Relaxed structures from a DFT study of interstitial F at the Ga core of the 90° Shockley partial in GaSb (F-43m)

They can include metastable forms and reference structures, such as a clean host or a free molecule. Learned potentials proposed many of the starting structures, and made any amorphous part.

The defect in the dipole's cell (FGa288Sb288, charge -1), relaxed in r2SCAN:
577
Lattice="21.2393 -21.3152 0.0118 23.7565 21.3152 -0.032 0 0 17.3492" pbc="T T T"
Sb 22.11 -18.21 0.019
Ga 24.581 -17.309 0.02
Sb 24.478 -14.654 0.014
Sb 16.965 -14.646 0.014
Ga 19.472 -13.758 0.018
Ga 26.942 -13.718 0.008
Sb 11.876 -11.111 0.022
Sb 19.438 -11.095 0.013
Sb 26.91 -11.08 0.004
Ga 21.946 -10.212 0.01
Sb 21.979 -7.553 0.011
Sb 29.412 -7.572 -0.003
Ga 16.981 -6.664 0.003
Ga 24.484 -6.658 0.007
Ga 31.902 -6.723 0.014
Ga 9.295 -6.635 0.02
Sb 31.924 -4.092 0.003
Sb 9.2 -3.97 0.026
Sb 17.12 -4.001 -0.003
Sb 24.602 -4.003 0.01
Ga 4.144 -3.103 0.02
Ga 19.673 -3.114 0.003
Ga 27.105 -3.094 0.001
Sb 20.038 -0.468 0.002
Sb 27.414 -0.453 0.005
Sb 41.353 -0.471 -0.018
Ga 1.236 0.448 0.044
Ga 22.548 0.456 -0.006
Sb 38.337 3.047 0
Sb 22.869 3.103 0
Sb 30.433 3.053 -0.008
Ga 33.04 3.865 0.039
Ga 25.398 4.005 0.002
Ga 40.825 4.007 -0.007
Ga 18.043 4.085 -0.008
Sb 33.089 6.572 0.008
Sb 18.085 6.708 -0.003
Sb 25.508 6.664 0.001
Ga 28.031 7.545 0.005
Ga 35.617 7.502 -0.008
Ga 20.572 7.578 -0.006
Sb 20.579 10.221 -0.005
Sb 28.062 10.209 -0.002
Ga 15.608 11.05 0.012
Ga 23.067 11.113 -0.011
Ga 30.581 11.088 0.008
Sb 15.579 13.682 0.042
Sb 23.023 13.766 -0.016
Sb 30.548 13.758 -0.005
Ga 18.044 14.594 -0.019
Ga 25.514 14.657 -0.014
Sb 25.408 17.313 -0.02
Ga 20.392 18.183 -0.018
Ga 34.407 -3.285 0.112
Sb 3.777 -0.447 0.112
Ga 8.503 0.417 0.079
Ga 15.577 0.728 0.161
Sb 34.76 -0.692 0.451
F 13.74 0.475 0.615
Ga 12.077 0.663 1.652
Sb 13.215 -3.868 2.02
Sb 37.453 -0.586 1.968
Sb 30.622 -11.088 2.145
Ga 13.165 -6.563 2.103
Ga 37.99 -3.169 2.144
Ga 15.851 -3.087 2.139
Sb 31.005 -0.482 2.108
Ga 42.526 0.463 2.145
Sb 11.821 3.263 2.068
Ga 7.015 4.061 2.133
Ga 9.402 7.604 2.104
Sb 21.652 17.283 2.143
Ga 24.118 18.191 2.146
Sb 18.378 -18.2 2.18
Ga 20.863 -17.298 2.187
Sb 20.745 -14.645 2.182
Sb 28.18 -14.618 2.161
Ga 15.645 -13.808 2.183
Ga 23.235 -13.757 2.18
Sb 15.644 -11.116 2.175
Sb 23.196 -11.102 2.176
Ga 33.126 -10.282 2.157
Ga 10.619 -10.175 2.193
Ga 18.168 -10.22 2.184
Ga 25.684 -10.201 2.177
Sb 33.114 -7.663 2.159
Sb 25.711 -7.552 2.174
Sb 10.627 -7.474 2.184
Sb 18.209 -7.546 2.191
Ga 35.584 -6.79 2.241
Ga 20.736 -6.668 2.183
Ga 28.204 -6.666 2.164
Sb 5.449 -3.971 2.198
Sb 20.865 -4.005 2.193
Sb 28.296 -4.015 2.166
Ga 23.391 -3.099 2.18
Ga 30.792 -3.143 2.174
Ga 7.953 -3.023 2.237
Sb 23.681 -0.447 2.196
Ga 18.958 0.442 2.22
Ga 26.207 0.465 2.16
Sb 4.583 3.102 2.18
Sb 19.162 3.1 2.17
Sb 26.632 3.106 2.172
Ga 36.929 3.835 2.163
Ga 21.663 4.003 2.172
Ga 29.207 3.973 2.171
Ga 14.297 4.11 2.158
Sb 29.291 6.646 2.173
Sb 36.876 6.551 2.155
Sb 14.343 6.733 2.161
Sb 21.771 6.659 2.167
Ga 31.842 7.49 2.191
Ga 16.842 7.551 2.168
Ga 24.272 7.561 2.168
Sb 16.851 10.184 2.175
Sb 24.306 10.221 2.163
Sb 31.867 10.189 2.174
Ga 19.328 11.087 2.163
Ga 26.811 11.115 2.165
Sb 19.286 13.733 2.157
Sb 26.784 13.778 2.16
Ga 21.761 14.633 2.154
Ga 29.292 14.679 2.167
Sb 23.784 20.849 2.162
Sb 35.566 -4.165 2.295
Sb 16.469 -0.476 2.289
Ga 5.069 0.459 2.273
Sb 34.276 2.98 2.25
Sb 7.658 -0.359 2.446
Ga 33.477 0.417 2.467
Sb 12.654 -0.426 4.021
Ga 38.724 0.424 4.139
Sb 16.966 -14.658 4.345
Sb 24.474 -14.656 4.35
Ga 19.474 -13.767 4.348
Ga 26.949 -13.763 4.345
Sb 19.444 -11.105 4.346
Sb 26.903 -11.119 4.34
Ga 14.387 -10.17 4.333
Ga 21.951 -10.219 4.345
Ga 29.383 -10.244 4.323
Sb 21.989 -7.56 4.344
Sb 29.379 -7.616 4.33
Sb 14.405 -7.473 4.311
Ga 31.879 -6.841 4.324
Ga 24.491 -6.658 4.342
Sb 31.877 -4.229 4.315
Sb 24.611 -4.003 4.341
Sb 39.207 -4.049 4.321
Ga 27.117 -3.104 4.335
Ga 12.047 -3.034 4.255
Sb 27.378 -0.451 4.335
Sb 41.289 -0.465 4.269
Ga 29.875 0.43 4.28
Ga 1.238 0.455 4.341
Sb 15.448 3.114 4.303
Sb 22.873 3.107 4.345
Sb 38.322 3.071 4.314
Sb 8.185 3.235 4.343
Ga 17.947 3.987 4.335
Ga 25.402 4.012 4.338
Ga 40.829 3.995 4.308
Ga 10.629 4.163 4.284
Sb 18.04 6.636 4.334
Sb 25.518 6.675 4.337
Sb 10.641 6.777 4.271
Ga 20.531 7.535 4.333
Ga 35.625 7.494 4.332
Ga 13.129 7.601 4.333
Ga 28.042 7.567 4.335
Sb 13.123 10.222 4.334
Sb 20.561 10.186 4.327
Sb 28.086 10.238 4.332
Ga 15.622 11.042 4.348
Ga 23.049 11.092 4.332
Ga 30.611 11.137 4.332
Sb 23.01 13.747 4.325
Sb 30.613 13.826 4.328
Ga 18.05 14.62 4.326
Ga 25.499 14.64 4.326
Sb 25.384 17.295 4.319
Ga 20.412 18.199 4.306
Sb 22.117 -18.206 4.356
Ga 24.589 -17.304 4.361
Sb 11.877 -11.117 4.356
Ga 16.953 -6.622 4.357
Ga 9.379 -6.516 4.363
Sb 17.044 -3.947 4.37
Sb 9.389 -3.804 4.371
Ga 4.11 -3.118 4.356
Ga 19.623 -3.095 4.357
Sb 3.746 -0.46 4.369
Ga 15.154 0.463 4.378
Ga 22.526 0.458 4.398
Sb 30.432 3.054 4.362
Ga 33.06 3.874 4.433
Sb 33.09 6.576 4.389
Sb 15.603 13.666 4.368
Ga 34.297 -3.299 4.464
Sb 19.993 -0.448 4.454
Ga 8.791 0.674 4.72
Sb 33.819 -0.701 4.925
Ga 11.05 0.663 5.786
Sb 31.214 -0.658 6.278
Sb 37.72 -0.482 6.387
Ga 42.513 0.454 6.444
Sb 11.809 3.158 6.394
Sb 18.355 -18.208 6.517
Ga 20.847 -17.312 6.523
Sb 20.736 -14.654 6.521
Sb 28.18 -14.606 6.531
Ga 15.698 -13.751 6.511
Ga 23.229 -13.767 6.521
Sb 15.671 -11.078 6.498
Sb 23.19 -11.111 6.516
Sb 30.626 -11.084 6.494
Ga 10.62 -10.177 6.524
Ga 18.192 -10.203 6.511
Ga 25.678 -10.214 6.507
Ga 33.119 -10.244 6.514
Sb 25.703 -7.566 6.51
Sb 33.111 -7.62 6.518
Sb 10.628 -7.48 6.529
Sb 18.231 -7.54 6.506
Ga 35.602 -6.798 6.542
Ga 20.755 -6.662 6.511
Ga 28.197 -6.696 6.503
Ga 13.163 -6.57 6.506
Sb 28.27 -4.055 6.507
Sb 5.422 -4.006 6.515
Sb 20.885 -4.005 6.509
Sb 13.212 -3.878 6.506
Ga 30.765 -3.255 6.472
Ga 23.415 -3.1 6.514
Ga 37.965 -3.148 6.476
Ga 7.911 -3.05 6.523
Sb 23.764 -0.453 6.534
Ga 26.274 0.474 6.528
Sb 4.58 3.116 6.522
Sb 19.131 3.088 6.513
Sb 26.626 3.119 6.514
Ga 14.292 4.023 6.48
Ga 21.645 3.99 6.508
Ga 29.183 3.997 6.506
Ga 37.037 3.973 6.509
Ga 7.022 4.074 6.54
Sb 36.948 6.646 6.499
Sb 14.329 6.666 6.486
Sb 21.758 6.65 6.505
Sb 29.284 6.664 6.509
Ga 16.822 7.525 6.502
Ga 24.265 7.548 6.504
Ga 31.822 7.537 6.526
Ga 9.413 7.602 6.462
Sb 16.847 10.161 6.509
Sb 24.3 10.207 6.501
Sb 31.857 10.22 6.509
Ga 19.326 11.069 6.493
Ga 26.806 11.097 6.502
Sb 19.294 13.715 6.481
Sb 26.771 13.758 6.495
Ga 21.762 14.642 6.492
Ga 29.277 14.649 6.493
Sb 21.659 17.297 6.48
Ga 24.127 18.205 6.489
Sb 23.816 20.868 6.489
Sb 35.573 -4.173 6.577
Ga 15.804 -3.013 6.558
Sb 7.328 -0.433 6.627
Ga 4.847 0.454 6.571
Ga 18.668 0.45 6.593
Sb 34.521 3.04 6.59
Sb 16.057 -0.35 6.729
Ga 35.258 0.455 6.794
Sb 11.044 -0.413 8.263
Sb 14.445 -7.521 8.65
Sb 39.21 -4.091 8.624
Ga 11.7 -3.009 8.569
Sb 27.583 -0.456 8.617
Sb 41.377 -0.467 8.636
Ga 30.176 0.434 8.594
Ga 38.876 0.405 8.578
Sb 30.487 3.085 8.643
Ga 10.673 4.101 8.581
Sb 10.64 6.725 8.618
Ga 18.053 14.585 8.644
Ga 20.405 18.185 8.647
Sb 22.11 -18.208 8.697
Ga 24.581 -17.306 8.698
Sb 16.967 -14.644 8.687
Sb 24.482 -14.65 8.691
Ga 19.475 -13.757 8.69
Ga 26.945 -13.711 8.686
Sb 11.881 -11.1 8.696
Sb 19.444 -11.094 8.685
Sb 26.918 -11.071 8.68
Ga 14.404 -10.2 8.673
Ga 21.952 -10.209 8.684
Ga 29.406 -10.19 8.662
Sb 29.427 -7.551 8.675
Sb 21.991 -7.549 8.683
Ga 24.499 -6.653 8.682
Ga 31.923 -6.697 8.685
Ga 9.297 -6.626 8.697
Ga 16.983 -6.65 8.676
Sb 31.968 -4.052 8.685
Sb 9.204 -3.959 8.705
Sb 17.109 -3.987 8.668
Sb 24.629 -3.995 8.683
Ga 4.142 -3.104 8.7
Ga 19.663 -3.108 8.68
Ga 27.146 -3.094 8.682
Sb 20.026 -0.461 8.676
Ga 1.24 0.451 8.727
Ga 22.552 0.453 8.682
Sb 38.341 3.047 8.671
Sb 8.258 3.113 8.673
Sb 22.867 3.102 8.679
Sb 15.517 3.234 8.675
Ga 33.089 3.908 8.707
Ga 25.398 4.005 8.685
Ga 40.83 4.007 8.665
Ga 17.997 4.061 8.675
Sb 33.101 6.602 8.678
Sb 18.068 6.691 8.675
Sb 25.506 6.664 8.678
Ga 28.032 7.54 8.684
Ga 35.63 7.518 8.664
Ga 13.124 7.571 8.651
Ga 20.553 7.572 8.671
Sb 13.121 10.195 8.656
Sb 20.572 10.218 8.669
Sb 28.064 10.206 8.676
Ga 15.616 11.035 8.675
Ga 23.061 11.111 8.668
Ga 30.581 11.092 8.684
Sb 15.592 13.661 8.695
Sb 23.021 13.764 8.663
Sb 30.551 13.763 8.672
Ga 25.512 14.657 8.665
Sb 25.405 17.313 8.659
Ga 34.473 -3.273 8.788
Sb 3.778 -0.447 8.792
Ga 8.571 0.433 8.78
Ga 14.928 0.678 9.005
Sb 35.001 -0.689 9.187
Ga 12.651 0.673 10.044
Sb 37.571 -0.655 10.616
Sb 13.226 -3.859 10.688
Sb 11.874 3.165 10.715
Sb 28.182 -14.615 10.837
Sb 30.621 -11.086 10.825
Ga 33.119 -10.268 10.835
Sb 33.107 -7.646 10.844
Sb 25.725 -7.541 10.85
Ga 13.17 -6.551 10.777
Ga 28.22 -6.647 10.844
Ga 38.016 -3.258 10.813
Ga 15.856 -3.05 10.812
Sb 23.795 -0.448 10.832
Ga 26.363 0.449 10.819
Ga 42.505 0.464 10.824
Sb 19.158 3.103 10.841
Sb 26.662 3.103 10.838
Ga 36.935 3.858 10.829
Ga 21.658 4.005 10.846
Ga 7.018 4.062 10.807
Ga 14.284 4.16 10.801
Sb 29.307 6.63 10.842
Sb 36.887 6.568 10.828
Sb 21.767 6.661 10.84
Sb 14.353 6.766 10.84
Ga 9.407 7.604 10.78
Ga 16.85 7.568 10.844
Ga 24.269 7.561 10.845
Sb 24.305 10.221 10.84
Sb 31.87 10.195 10.848
Ga 19.33 11.095 10.838
Ga 26.811 11.114 10.841
Sb 19.285 13.739 10.832
Sb 26.784 13.777 10.837
Ga 21.759 14.639 10.83
Ga 29.292 14.679 10.844
Sb 21.646 17.289 10.82
Ga 24.112 18.194 10.824
Sb 23.769 20.852 10.838
Sb 18.374 -18.198 10.857
Ga 20.86 -17.296 10.863
Sb 20.745 -14.642 10.857
Ga 15.654 -13.798 10.857
Ga 23.236 -13.752 10.854
Sb 15.652 -11.108 10.851
Sb 23.201 -11.097 10.85
Ga 10.622 -10.167 10.868
Ga 18.176 -10.216 10.855
Ga 25.69 -10.192 10.852
Sb 10.633 -7.467 10.859
Sb 18.22 -7.544 10.856
Ga 35.6 -6.848 10.896
Ga 20.749 -6.663 10.853
Sb 35.599 -4.239 10.945
Sb 5.45 -3.971 10.877
Sb 20.885 -4 10.855
Sb 28.336 -3.995 10.852
Ga 23.418 -3.093 10.851
Ga 30.842 -3.125 10.873
Ga 7.954 -3.021 10.917
Sb 31.159 -0.471 10.857
Sb 16.419 -0.435 10.879
Ga 18.911 0.449 10.866
Ga 5.072 0.46 10.947
Sb 34.3 3.024 10.918
Sb 4.585 3.103 10.855
Ga 29.239 3.949 10.857
Ga 31.849 7.497 10.868
Sb 16.855 10.196 10.851
Sb 7.66 -0.358 11.117
Ga 33.672 0.434 11.128
Sb 12.669 -0.371 12.58
Ga 12.075 -2.972 12.91
Sb 41.237 -0.464 12.938
Ga 38.658 0.434 12.888
Sb 15.451 3.111 12.937
Ga 10.661 4.122 12.907
Sb 10.65 6.747 12.93
Sb 22.115 -18.204 13.031
Ga 24.587 -17.299 13.031
Sb 16.964 -14.658 13.021
Sb 24.473 -14.65 13.024
Ga 19.473 -13.766 13.023
Ga 26.949 -13.754 13.017
Sb 11.881 -11.112 13.029
Sb 19.446 -11.103 13.019
Sb 26.908 -11.108 13.016
Ga 14.389 -10.163 13.008
Ga 21.953 -10.214 13.019
Ga 29.387 -10.224 12.998
Sb 21.996 -7.555 13.017
Sb 29.391 -7.593 13.012
Sb 14.409 -7.466 12.983
Ga 31.884 -6.784 13.012
Ga 16.961 -6.629 13.019
Ga 24.5 -6.649 13.017
Ga 9.386 -6.503 13.036
Sb 31.923 -4.168 13.03
Sb 39.206 -4.064 13.022
Sb 17.062 -3.959 13.016
Sb 24.634 -3.994 13.015
Sb 9.411 -3.79 13.041
Ga 4.104 -3.119 13.03
Ga 19.639 -3.099 13.017
Ga 27.144 -3.089 13.023
Sb 3.73 -0.461 13.033
Sb 20.059 -0.457 13.045
Sb 27.492 -0.448 13.032
Ga 15.163 0.45 13.009
Ga 1.222 0.456 13.017
Ga 22.589 0.454 13.014
Sb 22.889 3.107 13.005
Sb 38.305 3.085 12.992
Sb 8.198 3.233 13.01
Ga 17.941 3.993 13.003
Ga 25.419 4.004 13.007
Ga 40.824 3.993 12.987
Sb 18.042 6.643 13.009
Sb 25.526 6.669 13.004
Ga 20.532 7.54 13.007
Ga 35.627 7.5 13.007
Ga 13.123 7.612 13.004
Ga 28.051 7.558 13.003
Sb 13.118 10.23 13.01
Sb 20.559 10.191 13.003
Sb 28.091 10.232 13.001
Ga 15.621 11.04 13.029
Ga 23.047 11.095 13.007
Ga 30.615 11.138 13.008
Sb 23.005 13.75 13.001
Sb 30.62 13.829 13.003
Ga 18.047 14.607 13.009
Ga 25.495 14.641 13.001
Sb 25.378 17.296 12.995
Ga 20.401 18.201 12.985
Ga 34.388 -3.296 13.089
Ga 30.044 0.374 13.118
Sb 30.454 3.038 13.054
Ga 33.059 3.882 13.11
Sb 33.096 6.583 13.063
Sb 15.598 13.66 13.055
Sb 33.992 -0.73 13.441
Ga 8.777 0.668 13.385
Ga 11.063 0.686 14.389
Sb 37.689 -0.498 15.135
Ga 42.472 0.447 15.128
Sb 11.81 3.162 15.062
Ga 14.291 4.022 15.098
Ga 9.413 7.591 15.113
Sb 18.348 -18.209 15.195
Ga 20.843 -17.313 15.198
Sb 20.733 -14.654 15.197
Sb 28.178 -14.606 15.2
Ga 15.693 -13.754 15.188
Ga 23.227 -13.764 15.195
Sb 15.669 -11.08 15.172
Sb 23.19 -11.106 15.191
Sb 30.626 -11.092 15.161
Ga 10.623 -10.176 15.198
Ga 18.19 -10.206 15.185
Ga 25.68 -10.203 15.181
Ga 33.115 -10.242 15.19
Sb 25.71 -7.553 15.188
Sb 33.105 -7.621 15.196
Sb 10.632 -7.476 15.201
Sb 18.23 -7.542 15.177
Ga 35.594 -6.793 15.23
Ga 20.754 -6.664 15.182
Ga 28.204 -6.664 15.183
Ga 13.166 -6.554 15.175
Sb 5.422 -4.01 15.187
Sb 20.887 -4.006 15.175
Sb 28.306 -4.02 15.194
Sb 13.216 -3.855 15.167
Ga 37.955 -3.159 15.178
Ga 7.914 -3.058 15.186
Ga 15.834 -3.069 15.216
Ga 23.415 -3.099 15.179
Ga 30.786 -3.12 15.168
Sb 31.398 -0.561 15.193
Sb 23.756 -0.452 15.186
Sb 16.256 -0.42 15.239
Ga 18.813 0.446 15.197
Ga 4.824 0.457 15.232
Ga 26.264 0.465 15.179
Sb 4.58 3.118 15.189
Sb 19.153 3.097 15.17
Sb 26.634 3.112 15.185
Ga 21.664 3.994 15.171
Ga 29.193 3.998 15.189
Ga 37.016 3.968 15.197
Ga 7.023 4.076 15.199
Sb 36.943 6.641 15.174
Sb 14.33 6.667 15.153
Sb 21.77 6.653 15.173
Sb 29.285 6.664 15.183
Ga 16.823 7.531 15.176
Ga 24.275 7.547 15.172
Ga 31.824 7.532 15.204
Sb 16.844 10.169 15.195
Sb 24.304 10.207 15.171
Sb 31.861 10.217 15.185
Ga 19.325 11.071 15.172
Ga 26.809 11.094 15.17
Sb 19.289 13.716 15.168
Sb 26.772 13.755 15.165
Ga 21.755 14.646 15.167
Ga 29.277 14.646 15.165
Sb 21.649 17.303 15.161
Ga 24.119 18.207 15.165
Sb 23.79 20.868 15.161
Sb 35.561 -4.173 15.264
Sb 7.295 -0.445 15.272
Sb 34.5 3.034 15.268
Ga 35.21 0.445 15.432
Sb 10.966 -0.442 16.893
Ga 11.7 -3.022 17.247
Ga 29.959 0.403 17.203
Ga 10.643 4.112 17.228
Ga 14.397 -10.205 17.346
Ga 29.398 -10.208 17.33
Sb 14.439 -7.522 17.32
Sb 39.193 -4.082 17.33
Ga 38.851 0.403 17.313
Sb 8.239 3.104 17.34
Sb 15.541 3.321 17.324
Sb 10.631 6.733 17.283
Ga 13.124 7.557 17.319
Sb 13.123 10.183 17.328
